compound, symmetry, case, method, result
TaNbN, P31m, "neutral Ta vacancy, 27-atom cell, from the pure elements", r²SCAN, formation energy E_f 2.72 eV
HfSnMoS6, -, "Sb substituting for Sn in a sheet, 1 in 4", GGA-PBEsol, work function φ 5.56 eV
MnRh(110) slab, Pm3̄m, 12.5-Å-thick slab, SevenNet-0 (machine-learned potential), E_surf 1.51 J/m^2
TiVC2, R-3m, "(11-20) surface, 7.5 Å film", GGA-PBE, density of states within about 0.2 eV of the Fermi energy 0.362 states/eV per atom
Nb₂Mo₃(100) slab, C2/m, 13.0-Å-thick slab, rev-vdW-DF2, density of states within about 0.2 eV of the Fermi energy 0.733 states/eV per atom
Na₂BrCl, P4/mmm, "Liᵢ (q = 0), relative to the pure elements, supercell of 32 atoms", PET-OMat-S (machine-learned potential), formation energy E_f 0.56 eV
WMoC(001) slab, P2₁/c, 9.1-Å-thick slab, GGA-PBE, density of states within about 0.2 eV of the Fermi energy 0.637 states/eV per atom
alpha-cadmium diphosphide(010) slab, -, 11.0-Å-thick slab, HSE06@PBE, ionization energy 5.20 eV